Calculated properties

When Mnᵢ in orthorhombic strontium bismuth tantalate [Cmc2₁] is calculated with r²SCAN, the distance from the Mn atom to its nearest neighbour, O (charge +1) is 1.98 Å.